Calculated properties

| compound | symmetry | theory | result |
|---|---|---|---|
| InBiCr2O6 | R3, no. 146 | PET-OMat-S (machine-learned potential) | lowest optical phonon at the zone centre (negative if imaginary) 113.6 cm⁻¹ |
| Co2Ge | Pnma, no. 62 | GGA-PBE | net magnetic moment 0.3 μB per atom |